One impact of a neutral 25 eV H atom on H-terminated Si(100)-(2×1) (one H per dimer atom) (θ$_{i}$ = 0°, b = 1.92 Å from Si at −1.2 Å and 0.14 Å from Si at −2.5 Å relative to the top, T$_{slab}$ = 0 K, depth positive below the host's top atom and negative above) was studied in r2SCAN molecular dynamics (remark: the pseudopotentials make the closest collision's repulsion too low; one trajectory, not a mean), where its projectile depth position (t = 0.1 fs) equals -2.36 Å, its projectile depth position (t = 1 fs) equals -1.73 Å, its projectile depth position (t = 1.9 fs) equals -1.10 Å, its projectile depth position (t = 2.9 fs) equals -0.47 Å, its projectile depth position (t = 3.8 fs) equals 0.16 Å and its projectile depth position (t = 4.7 fs) equals 0.79 Å.